Relaxed structures from a DFT study of a Si dangling bond (backed by two Si and one Ge, a centre of the Pb family) near the interface of SiO2 on Si0.5Ge0.5(001) strained to Si

They can include metastable forms and reference structures, such as a clean host or a free molecule. Learned potentials proposed many of the starting structures, and made any amorphous part.

A reaction's end (Ge44H6O69Si89), relaxed in r2SCAN:
208
Lattice="10.8886 0 0 0 10.8886 0 0.5626 0.159 30.5215" pbc="T T T"
O 2.864 8.146 0.14
O 8.378 2.653 0.251
Si 4.398 4.13 0.632
Si 1.695 7.069 0.592
Si 3.935 9.308 0.629
Si 1.314 1.231 0.705
Si 9.138 9.089 0.744
Si 7.283 1.528 0.764
Si 9.448 3.766 0.843
Si 7.499 7.337 0.757
Si 2.8 5.379 1.871
Ge 5.62 8.216 1.943
Ge 5.719 2.784 2.05
Si 8.31 5.483 1.992
Ge 0.137 8.217 1.962
Si 2.807 10.868 2.001
Si 8.278 10.807 2.117
Ge 0.101 2.616 2.182
Ge 4.202 6.753 3.307
Ge 4.212 1.377 3.36
Si 1.529 4.071 3.396
Ge 9.707 6.781 3.427
Si 1.485 9.543 3.428
Si 7.017 4.149 3.471
Si 6.875 9.542 3.484
Ge 9.613 1.251 3.563
Si 2.871 8.166 4.74
Si 2.884 2.756 4.79
Ge 5.553 5.424 4.831
Si 8.301 8.182 4.794
Si 8.315 2.755 4.856
Ge 0.166 5.386 4.851
Ge 0.141 10.797 4.931
Ge 5.526 10.887 4.871
Ge 1.542 1.375 6.224
Ge 6.954 1.388 6.247
Si 4.189 4.078 6.237
Ge 1.562 6.811 6.213
Ge 6.968 6.817 6.223
Si 4.147 9.501 6.219
Si 9.657 4.06 6.259
Si 9.604 9.477 6.274
Si 2.863 5.418 7.641
Si 8.293 5.402 7.62
Ge 0.143 8.163 7.641
Ge 5.568 8.204 7.634
Si 2.831 10.848 7.628
Si 8.281 10.86 7.643
Ge 0.153 2.737 7.666
Ge 5.577 2.767 7.658
Ge 4.169 1.356 9.016
Ge 9.641 6.763 9.031
Si 1.501 9.525 9.047
Ge 9.625 1.345 9.065
Si 1.54 4.08 9.053
Si 6.976 4.091 9.06
Ge 4.196 6.801 9.065
Si 6.936 9.546 9.051
Si 2.878 2.747 10.448
Si 8.288 8.169 10.389
Ge 5.538 10.89 10.447
Si 8.296 2.752 10.472
Ge 5.595 5.408 10.479
Ge 11.025 5.381 10.452
Si 2.847 8.21 10.451
Ge 11.014 10.841 10.478
Ge 1.53 6.782 11.842
Si 9.577 9.485 11.814
Ge 1.55 1.362 11.853
Ge 6.9 1.403 11.872
Si 4.209 4.066 11.881
Si 9.654 4.067 11.882
Ge 6.997 6.817 11.863
Si 4.156 9.576 11.861
Ge 10.945 8.123 13.197
Ge 5.578 8.246 13.193
Si 8.197 10.807 13.175
Ge 11.058 2.731 13.266
Si 2.904 5.426 13.257
Si 8.332 5.419 13.28
Si 2.846 10.896 13.327
Ge 5.547 2.776 13.389
Ge 9.578 1.257 14.499
Si 1.437 9.445 14.549
Si 1.589 4.081 14.647
Ge 4.239 6.89 14.629
Si 7.013 4.146 14.735
Ge 9.643 6.777 14.749
Si 6.887 9.546 14.675
Ge 4.168 1.367 14.859
Si 10.921 10.74 15.851
Si 8.355 2.661 15.974
Si 2.834 8.268 15.987
Ge 11.14 5.403 16.085
Ge 5.793 5.713 16.09
Si 8.284 8.264 16.051
Si 3.019 3.004 16.218
Ge 5.564 10.798 16.258
O 1.06 0.937 16.53
Si 10.068 3.631 17.238
Si 7.277 1.16 17.42
Si 4.223 4.622 17.354
Si 1.841 6.636 17.366
Si 9.435 9.777 17.372
Si 3.569 10.014 17.419
Si 0.792 2.026 17.703
O 2.284 2.682 17.708
Ge 6.987 7.157 17.725
O 3.078 5.683 17.892
O 8.39 10.934 17.922
H 4.093 8.678 18.271
O 5.01 4.003 18.642
H 9.648 4.025 18.595
O 6.787 2.017 18.728
O 1.107 7.224 18.701
O 9.978 8.97 18.699
O 11.211 1.208 19.02
Si 5.46 8.447 18.972
Si 6.318 3.42 19.382
O 7.551 4.486 19.414
Si 10.643 7.684 19.441
O 9.6 6.428 19.488
Si 8.02 6.032 19.66
O 5.836 9.871 19.676
O 4.979 7.431 20.158
Si 10.943 1.26 20.608
O 5.861 3.14 20.893
O 11.067 8.157 20.931
O 9.355 1.217 20.982
O 0.699 2.636 21.128
O 7.724 6.333 21.243
Si 5.624 10.442 21.196
O 0.715 10.804 21.243
O 4.645 0.824 21.291
O 3.276 3.012 21.537
Si 4.655 7.669 21.737
O 7.058 10.909 21.738
Si 4.731 2.378 21.75
O 1.605 5.007 21.892
Si 10.943 9.464 21.876
O 3.115 7.273 22.006
Si 8.599 0.278 22.076
Si 1.786 3.384 22.052
O 4.965 9.23 22.056
O 9.359 9.737 22.111
Si 7.09 6.123 22.726
O 5.596 6.737 22.651
Si 2.361 6.093 22.823
O 7.042 4.561 23.172
O 5.243 2.543 23.28
O 0.777 9.192 23.284
O 8.696 0.977 23.521
O 1.487 2.863 23.549
O 3.486 5.244 23.62
O 1.378 6.732 23.924
O 7.885 6.963 23.857
Si 6.236 3.511 24.123
H 1.949 3.252 24.3
Si 0.732 8.107 24.474
O 10.12 7.782 24.909
Si 8.1 1.204 24.998
O 7.22 2.563 24.984
O 5.364 4.382 25.174
Si 3.934 5.118 25.159
Si 8.665 7.222 25.249
O 7.208 10.792 25.424
O 1.517 8.696 25.737
O 2.768 4.189 25.811
O 4.037 6.57 25.845
O 9.354 1.426 25.994
O 8.761 5.805 26.041
O 7.971 8.354 26.185
O 5.454 8.819 26.199
Si 6.897 9.544 26.422
H 2.917 10.659 26.491
O 0.791 2.66 26.654
Si 4.569 7.656 26.925
Si 2.216 9.465 26.973
Si 10.184 2.213 27.131
Si 2.062 3.545 27.114
O 9.394 3.59 27.488
Si 9.003 5.168 27.511
O 3.296 8.403 27.595
O 3.152 2.603 27.841
O 5.312 4.152 27.921
O 6.928 10.161 27.926
O 5.457 6.831 28.011
O 1.649 4.756 28.089
O 1.102 9.921 28.059
O 5.415 1.45 28.25
O 10.213 6.016 28.21
O 10.366 1.16 28.356
O 7.635 5.327 28.351
Si 4.6 2.818 28.523
Si 6.049 5.441 28.601
Si 6.177 0.224 28.999
Si 0.612 5.514 29.066
Si 11.033 10.746 29.071
O 9.918 9.735 29.687
O 1.431 6.709 29.782
H 7.756 7.271 29.847
O 5.106 10.211 29.819
O 7.265 0.903 29.976
O 4.449 3.119 30.109
O 10.939 4.449 30.131
H 2.444 2.299 30.234
O 5.762 5.38 30.203
O 0.965 0.324 30.378

A reaction's end (Ge44H6O69Si89), relaxed in HSE06:
208
Lattice="10.8886 0 0 0 10.8886 0 0.5626 0.159 30.5215" pbc="T T T"
O 2.873 8.14 0.158
O 8.376 2.656 0.273
Si 4.405 4.141 0.634
Si 1.704 7.064 0.605
Si 3.94 9.302 0.646
Si 1.321 1.215 0.711
Si 7.284 1.528 0.775
Si 7.511 7.335 0.779
Si 9.149 9.093 0.755
Si 9.447 3.764 0.861
Si 2.813 5.384 1.884
Si 8.313 5.48 2.013
Ge 0.142 8.213 1.972
Ge 5.628 8.212 1.957
Si 2.802 10.851 2.015
Ge 5.716 2.782 2.055
Si 8.28 10.805 2.124
Ge 0.111 2.609 2.185
Ge 4.208 6.754 3.321
Ge 4.208 1.373 3.365
Si 1.538 4.069 3.399
Ge 9.711 6.78 3.439
Si 1.487 9.534 3.444
Si 7.016 4.146 3.48
Si 6.881 9.541 3.493
Ge 9.617 1.25 3.569
Si 2.886 2.755 4.796
Ge 5.555 5.421 4.841
Si 2.875 8.163 4.752
Si 8.304 8.183 4.8
Si 8.318 2.754 4.859
Ge 0.173 5.381 4.855
Ge 0.141 10.794 4.938
Ge 5.527 10.886 4.875
Ge 1.544 1.373 6.229
Si 4.188 4.075 6.244
Ge 1.567 6.804 6.22
Ge 6.972 6.815 6.228
Si 4.148 9.501 6.225
Ge 6.958 1.385 6.25
Si 9.659 4.058 6.26
Si 9.603 9.475 6.28
Si 2.866 5.413 7.648
Si 8.298 5.399 7.621
Ge 0.145 8.16 7.642
Ge 5.569 8.203 7.637
Si 2.834 10.845 7.631
Si 8.282 10.857 7.647
Ge 0.153 2.735 7.668
Ge 5.58 2.765 7.659
Ge 4.171 1.355 9.017
Ge 9.642 6.761 9.031
Si 1.503 9.523 9.046
Ge 9.625 1.343 9.068
Si 1.541 4.077 9.055
Si 6.98 4.089 9.059
Ge 4.197 6.8 9.068
Si 6.937 9.544 9.052
Si 2.879 2.746 10.447
Si 8.289 8.168 10.386
Ge 5.541 10.889 10.447
Si 8.296 2.752 10.472
Ge 5.598 5.404 10.476
Ge 11.028 5.38 10.452
Si 2.846 8.209 10.451
Ge 11.016 10.838 10.475
Ge 1.553 1.358 11.85
Ge 1.532 6.781 11.843
Si 9.576 9.482 11.809
Ge 6.9 1.402 11.874
Si 4.21 4.063 11.877
Si 9.653 4.066 11.877
Ge 6.998 6.815 11.86
Si 4.152 9.577 11.857
Ge 10.942 8.123 13.195
Ge 5.574 8.244 13.184
Si 8.2 10.801 13.169
Ge 11.058 2.729 13.256
Si 2.908 5.423 13.253
Si 8.331 5.415 13.274
Si 2.847 10.891 13.325
Ge 5.542 2.773 13.389
Ge 9.584 1.254 14.489
Si 1.439 9.444 14.547
Si 1.591 4.076 14.634
Ge 4.238 6.889 14.626
Si 7.011 4.147 14.726
Ge 9.638 6.775 14.741
Si 6.886 9.541 14.664
Ge 4.165 1.359 14.86
Si 10.921 10.738 15.845
Si 8.355 2.66 15.953
Si 2.835 8.268 15.984
Si 8.271 8.257 16.041
Ge 11.143 5.4 16.064
Ge 5.795 5.715 16.083
Si 3.009 3 16.211
Ge 5.571 10.788 16.25
O 1.052 0.92 16.552
Si 10.064 3.632 17.213
Si 4.217 4.618 17.34
Si 9.426 9.771 17.35
Si 7.282 1.161 17.402
Si 1.838 6.63 17.355
Si 3.573 10.017 17.411
Si 0.783 2.03 17.7
O 2.272 2.684 17.695
Ge 6.979 7.157 17.724
O 3.074 5.679 17.876
O 8.393 10.935 17.898
H 4.076 8.66 18.26
O 5.011 4.001 18.621
H 9.63 4.044 18.558
O 6.792 2.027 18.701
O 1.094 7.213 18.683
O 9.973 8.957 18.666
O 11.197 1.245 19.031
Si 5.443 8.456 18.964
Si 6.314 3.42 19.366
O 7.543 4.488 19.412
Si 10.636 7.684 19.424
O 9.592 6.432 19.488
Si 8.017 6.03 19.663
O 5.813 9.878 19.669
O 4.974 7.441 20.154
Si 10.935 1.278 20.617
O 5.847 3.128 20.87
O 11.065 8.177 20.903
O 9.35 1.231 20.997
O 0.691 2.646 21.149
O 7.728 6.322 21.246
Si 5.617 10.442 21.191
O 0.709 10.817 21.233
O 4.638 0.821 21.294
O 3.27 3.01 21.537
Si 4.723 2.375 21.739
Si 4.658 7.673 21.733
O 7.055 10.903 21.719
O 1.609 5.007 21.909
Si 10.938 9.474 21.856
O 3.122 7.269 22.006
Si 8.592 0.277 22.072
Si 1.787 3.386 22.064
O 4.963 9.233 22.053
O 9.356 9.741 22.09
O 5.607 6.75 22.643
Si 7.093 6.125 22.728
Si 2.364 6.101 22.829
O 7.026 4.567 23.178
O 5.242 2.545 23.263
O 0.768 9.199 23.262
O 8.679 0.954 23.525
O 1.499 2.861 23.559
O 3.483 5.257 23.633
O 1.378 6.752 23.918
O 7.891 6.956 23.861
Si 6.225 3.508 24.117
H 1.946 3.259 24.311
Si 0.728 8.126 24.46
O 10.12 7.8 24.899
Si 8.094 1.204 24.999
O 7.211 2.558 24.969
O 5.345 4.357 25.174
Si 3.929 5.116 25.167
Si 8.672 7.233 25.248
O 7.205 10.802 25.447
O 1.513 8.725 25.715
O 2.754 4.205 25.82
O 4.056 6.564 25.852
O 9.352 1.445 25.983
O 8.784 5.824 26.048
O 7.972 8.364 26.179
O 5.459 8.816 26.217
Si 6.897 9.548 26.435
H 2.919 10.667 26.499
O 0.794 2.659 26.667
Si 4.569 7.653 26.932
Si 2.211 9.47 26.964
Si 10.182 2.216 27.128
Si 2.061 3.547 27.123
O 9.399 3.597 27.484
Si 9.014 5.176 27.513
O 3.285 8.398 27.578
O 3.164 2.615 27.838
O 5.336 4.147 27.93
O 6.92 10.163 27.939
O 5.445 6.826 28.024
O 1.094 9.919 28.048
O 1.644 4.744 28.109
O 10.222 6.013 28.222
O 10.356 1.149 28.34
O 5.409 1.451 28.279
O 7.641 5.345 28.341
Si 4.605 2.826 28.532
Si 6.058 5.443 28.605
Si 6.177 0.225 29.018
Si 0.614 5.509 29.082
Si 11.031 10.745 29.063
O 9.928 9.736 29.7
O 1.442 6.694 29.801
O 5.115 10.213 29.845
H 7.776 7.257 29.872
O 7.266 0.903 29.989
O 4.435 3.146 30.109
O 10.93 4.458 30.152
O 5.781 5.379 30.206
H 2.493 2.276 30.261
O 0.972 0.335 30.357
